Computed values

Formula  Symmetry  Functional  Result
TlCa2W2ReO12  C2/c, #15  DFT (r2SCAN)  mean surface energy of the equilibrium shape 0.22 J/m²; share of the equilibrium shape on its main form of face 70 %; flatness of the equilibrium shape 4.12; elongation of the equilibrium shape 1.38; formation energy of a 5 nm particle -2.411 eV per atom
CaFe2Ni3  P6/mmm  DFT (r2SCAN)  mean surface energy of the equilibrium shape 1.82 J/m²; share of the equilibrium shape on its main form of face 29 %; flatness of the equilibrium shape 1; elongation of the equilibrium shape 1.16; sphericity of the equilibrium shape 0.97; formation energy of a 5 nm particle 0.124 eV per atom